DFT results

We ran r²SCAN+rVV10 on RaPb₂Bi₂Sb₂ in R3̄m and found that its magnetic moment is 0.0 μB/atom.
When Sn2Sb2Te5 in R-3m is calculated with r²SCAN+rVV10, the calculated band gap is 0.4 eV.
We ran hybrid DFT (HSE06) on KBiTi₂O₆ in R3 and found that its formation energy is -2.5 eV/atom.
When α-CdSO₄ in Pmn2₁ is calculated with rev-vdW-DF2, the density is 4.67 g/cm³ and the energy above competing phases is -87 meV/atom. In the lab, it shows a density of 4.69 g/cm³ (293 K).
When BNH₂ in R3m is calculated with the Bethe-Salpeter equation (on r²SCAN's bands), the binding energy of the lowest singlet exciton by the Bethe-Salpeter equation is 0.427 eV, the height of the first bright exciton above the lowest singlet is 330 meV and the height of the lowest singlet exciton above the lowest triplet is 30.2 meV.
When TeO₂ in P4̄2₁m is calculated with DFT (r2SCAN), the electron effective mass is 1.30 m_e.
When Y₆UO₁₂ in R3̄ is calculated with DFT (r2SCAN), the density is 5.98 g/cm³, the energy above competing phases is -24 meV/atom and the cohesive energy is 7.22 eV/atom.
We ran RPBE on CaCdSn in P6̄2m (compare: structure) and found that its volume in RPBE is 28.33 Å³ per atom and its formation energy in RPBE is -0.473 eV per atom.